First-principles data

Calculations on Na₃CeI₄Br₂ in C2 with r2SCAN+U yield a volume per atom of 38 Å3/atom.
With r2SCAN meta-GGA, we obtain for orthorhombic intermetallic Sc<sub>3</sub>Ga<sub>3</sub>Al<sub>2</sub> in Cmcm, #63 a volume per atom of 19 Å3/atom.
Calculations on orthorhombic CsRb<sub>2</sub>CuCl<sub>5</sub> (cesium rubidium copper chloride) in Ibam, #72 with r2SCAN+rVV10 yield a volume per atom of 30 Å3/atom.
With r2SCAN meta-GGA, we obtain for tetragonal intermetallic CaYIn<sub>2</sub> in P4/mmm, #123 a volume per atom of 27 Å3/atom.
Calculations on rhombohedral O<sub>12</sub>SbTm<sub>6</sub> in R-3, #148 with r2SCAN meta-GGA yield a volume per atom of 13 Å3/atom.
Calculations on orthorhombic KY<sub>2</sub>I<sub>7</sub> (potassium yttrium iodide) in Cmmm, #65 with r2SCAN+rVV10 yield a volume per atom of 45 Å3/atom.
Calculations on tetragonal intermetallic Ti<sub>5</sub>Fe<sub>4</sub>Ru in P4/mmm, #123 with r2SCAN meta-GGA yield a volume per atom of 13 Å3/atom.
With r2SCAN meta-GGA, we obtain for hexagonal Sc<sub>3</sub>PdAl<sub>3</sub>Si<sub>2</sub> (scandium palladium aluminum silicide) in P-62m, #189 a volume per atom of 17 Å3/atom.